First-principles data

DFT-PBEsol gives Ru substituting for Ti (next to 4 C and 2 N) in HfTi3C2N2 (P4/mmm) (1 in 12) a N(E) within ~0.4 eV of EF of 0.344 states/eV per atom.
LAK gives a neutral Pd vacancy (next to 2 Cu and 10 Pd) in Pd7Cu (Fm-3m) (32-atom cell) (remark: doubtful) a N(E) within ~0.4 eV of EF of 1.282 states/eV per atom.
DFT (r2SCAN) predicts that Al11 Cd1 Co2 Ni4 Pt6 (Cm) (remark: not the ground state) has a N(E) within ~0.4 eV of EF of 0.326 states/eV per atom, a spin polarization near EF of -6.94 % and a largest atomic spin magnetic moment of 1.536 μ_B.
DFT (LDA) gives Sn5 Te7 (P-3m1) a N(E) within ~0.4 eV of EF of 0.498 states/eV per atom.
DFT-PBEsol gives a lithium-on-silver substitution (Li(Ag)) in Ag4 La1 Zn1 (F-43m) (1 out of 16) a N(E) within ~0.4 eV of EF of 0.457 states/eV per atom.
DFT-PBEsol predicts that a zirconium-on-titanium substitution (Zr(Ti)) (next to 2 Ge, 2 Mo, 3 Si and 4 Ti) in Ge3 Mo5 Si3 Ti5 (Cm) (1 out of 10) has a N(E) within ~0.4 eV of EF of 0.576 states/eV per atom.
DFT (r2SCAN) predicts that Pd substituting for Co in TaCo2Al (Fm-3m) (1 in 16) has a N(E) within ~0.4 eV of EF of 0.185 states/eV per atom, a spin polarization near EF of 90.00 %, a total spin moment ms of the cell of 17 μ_B and a largest atomic spin magnetic moment of 1.287 μ_B.
r2SCAN+SOC predicts that a germanium-on-aluminum substitution (Ge(Al)) (site 2 of 6) in Al11 Re4 (P-1) (x_Ge = 4.55%) has a N(E) within ~0.4 eV of EF of 0.182 states/eV per atom.
DFT-PBEsol predicts that Cr3 Ta13 (Amm2) has a N(E) within ~0.4 eV of EF of 1.181 states/eV per atom.
HISS predicts that a neutral Rh vacancy (next to 7 Al and 1 Ti) in TiRh6Al5 (Cmmm) (36-atom cell) has a N(E) within ~0.4 eV of EF of 0.213 states/eV per atom.
hybrid DFT (HSE06) predicts that a scandium-on-zirconium substitution (Sc(Zr)) (13-fold site) in Co1 In2 Zr6 (P-62m) (1 out of 18) has a N(E) within ~0.4 eV of EF of 0.765 states/eV per atom.
MS-PBEl predicts that Au2 Hg3 Y2 (C2/m) has a N(E) within ~0.4 eV of EF of 0.514 states/eV per atom.